optB88-vdW//r²SCAN+rVV10 gives the reaction [C4H7O]* + HfCl4 → Cl* + [C4H7O]HfCl3* at a full inhibitor layer of butanal (bound by butanal → C4H7O* + ½ H2; 6.1 per nm²) on bare (0001) face of cobalt (1.47 nm² cell) (remark: not checked against measurements) a reaction energy (from the separated reactants to the adsorbed products) of 1.85 eV.
r²SCAN+rVV10 gives the reaction OH(surface) + HCl(g) → Cl(surface) + H2O(g) on β-Ga₂O₃(010) prehydroxylated to 5.8 terminal and 5.8 bridging OH per nm² and then modified by exchanging 5.8 OH per nm² for Cl (1.37 nm² cell) (remark: not checked against measurements) a mean reaction energy (from zero up to this coverage) of -0.37 eV and a mean reaction energy (from 2.9 per nm² up to this coverage) of -0.16 eV.
DFT-HSE06 predicts that Hf₃Cu₄Si₂ (P6̄2m) (r2SCAN structure) has a ballistic conductance per area (across the (0001) plane) of 0.258 ×10¹⁵ S/m², a ballistic conductance per area (across the (10-10) plane) of 0.264 ×10¹⁵ S/m², a ballistic conductance per area (across the (11-20) plane) of 0.259 ×10¹⁵ S/m² and a ballistic conductance per area (across the (10-11) plane) of 0.280 ×10¹⁵ S/m².
r²SCAN+rVV10 gives Si₂Cl₆ on hydroxylated anatase TiO₂(001) with 4.7 terminal OH per nm² (coverage 0.78 per nm², intact) (remark: not checked against measurements; the real surface's reconstruction is left out) an adsorption energy (negative if bound) of -0.99 eV.
rev-vdW-DF2 predicts that the dissociation of adsorbed MoBr₄ into adsorbed MoBr₃ and Br on Mo(321) (remark: it probably has a faster way to split; further bonds break past the saddle) has a Mo-Br distance in the transition state (breaking bond) of 2.91 Å, a magnitude of the transition state's imaginary frequency (rigid slab) of 21 cm-1, a net Bader charge on the adsorbate in the transition state of -1.58 e and a zero-point correction to the forward barrier of -0.01 eV.
r²SCAN + T-matrix and Boltzmann transport gives substitutional Li in diamond-cubic Ge (charge -3, Li relaxed off the site, like an interstitial beside a vacancy, no free-carrier scattering, 1e20 defects/cm³) (remark: this method missed its lab check on dopants that give free carriers; rough, as its electronic state depends on the k-points; rough, as an atom is too loosely held to be harmonic; sensitive to a small gap between the defect's levels) a lattice thermal conductivity at 300 K (free paths limited by boundaries to 20 nm) of 5.08 W/(m K), a lattice thermal conductivity at 300 K (free paths limited by boundaries to 100 nm) of 7.88 W/(m K) and a lattice thermal conductivity at 300 K (free paths limited by boundaries to 1000 nm) of 11.5 W/(m K).
HSE06-D3(BJ)//r²SCAN+rVV10 gives the reaction O-H* + GaEt3 → O-GaEt2* + C2H6 (first ligand exchange) on hydroxylated bixbyite In2O3(111), with 3.4 bridging OH per nm² (1.78 nm² cell) (remark: not checked against measurements) an adsorption energy before reaction (negative if bound) of -1.69 eV, a reaction energy (from the separated reactants to the separated products) of -2.24 eV, a reaction energy (from the separated reactants to the separated products, at the best site found) of -2.36 eV, a reaction energy (from the separated reactants to the adsorbed products, before desorption) of -2.58 eV and a desorption energy of the gaseous product of 0.34 eV.
r²SCAN on r²SCAN+rVV10 geometries predicts that the reaction Si-O + H2O → Si-OH + H-O of one molecule with one Si-O bond in glassy Hf₂Si₂O₅N₂ (at one 1.64 Å bond picked for a low transition state, with the attacked Si bonded to 3 O and 1 N, and the leaving O to 1 Si and 2 Hf at angles of 90° and 138° to the bond) (remark: the same calculation in r2SCAN+rVV10 missed its lab check on reaction energies; a learned potential made the glass; other bonds change too; the search is unsure in glasses with a metal; the attacked bond doesn't fully break) has a reaction energy (from the free gas and the empty glass, negative if favourable) of -0.23 eV.